Q: What does WC give for AlCaF$_{6}$ (Fm-3m, No. 225) (+1.5% uniaxial strain along [111])?
A: The density of states N(E) averaged over approximately E$_{F}$ ± 0.2 eV is 1.399 states/eV per atom.

Q: What does r2SCAN give for L12 Ir$_{3}$Ti (-1% biaxial strain in the (111) plane)?
A: The density of states N(E) averaged over approximately E$_{F}$ ± 0.2 eV is 0.632 states/eV per atom, the average v$_{F}$ is 5.024 10⁵ m/s, the strain energy is 6.798 meV/atom and the mean in-plane stress σ$_{∥}$ (positive = tensile) is -7.837 GPa.

Q: What does LDA give for Mo$_{4}$W$_{2}$TaAg (P4/mmm, No. 123)?
A: The density of states N(E) averaged over approximately E$_{F}$ ± 0.2 eV is 0.714 states/eV per atom.

Task: estimate the PBEsol result for ZnInAs$_{2}$ (P2/m, No. 10) (on the lattice of InAuAs2).
Answer: density of states N(E) averaged over approximately E$_{F}$ ± 0.2 eV 0.429 states/eV per atom, average v$_{F}$ 7.437 10⁵ m/s, directionally averaged bare plasma frequency 6.633 eV and orientation-averaged ρλ product 10.73 10⁻¹⁶ Ω m²